Simulation summary

PBE gives ordered Hg2Sn0.5Ge0.5Se4 (C2) (+3.6% uniaxial strain along [010]) an E_strained − E_unstrained of 2.694 meV per atom and a σ_uniaxial (tensile > 0) of 0.840 GPa. r2SCAN predicts that a freestanding sheet of S1 Se1 W1 has an ionization potential of 5.57 eV. PBEsol gives Ag1 Mg2 Zn1 (Fm-3m) (at 8 GPa) a lowest q = 0 optical phonon frequency ν_opt (minus sign if imaginary) of 114.3 1/cm. revTPSS predicts that CuAu-ordered Ga0.5Al0.5N (-3% uniaxial strain along [001]) has a volume of 10.9 Å3/atom. rev-vdW-DF2 predicts that ordered Ge0.5Si0.5C (P-3m1) has a formation energy of 0.50 eV atom⁻¹. HSE06@PBE gives anatase HfO2 (I41/amd) a theoretical E_g of 6.24 eV. When HfO2 (amorphous) is measured, the band gap is 5.7 eV (electron energy loss spectroscopy). PBE+U gives K1 Mn1 Mo2 O8 (C2/m) a magnetic moment per atom of 0.00 μB/atom. LDA gives Au1 Li1 Sb1 (P4/nmm) (remark: doubtful: it includes the strain energy of another functional's geometry) an energy relative to the F-43m ordering of 126.3 meV per atom.